Calculations on Sn incorporated on the Ti sublattice (Sn_Ti) in ordered Zr0.5Ti0.5Te2 (space group P2/m) (1 in every 4 substituted) with HSE06+D3(BJ) yield a substitution energy of 2.58 eV.